DFT results

## OH-terminated α-cristobalite SiO$_2$(101) bearing 4.9 single Si–OH groups per square nanometer, surface O atom (bonded to Si, and to Mo of the adsorbate; 0.1 Å above the adsorbate-free surface's top heavy atom) beside the adsorbed product of the step O-MoOCl3* + H2O → O-MoOCl2(OH)* + HCl (earlier: MoOCl4 binds at O-H and loses Cl as HCl), coverage 0.61 per nm²
r2SCAN ΔSCF on r2SCAN+rVV10 geometries results
remark: its lab check passed, but had no case like this; the product may have lower forms
O 1s binding energy (referenced to the vacuum level of the adsorbate-free surface, calibrated to one measured line): 537.42 eV
O 1s relative binding energy (substrate line set to zero): -0.56 eV
initial-state contribution to the O 1s core-level shift relative to the substrate peak: 0.42 eV
final-state contribution to the O 1s core-level shift relative to the substrate peak: -0.98 eV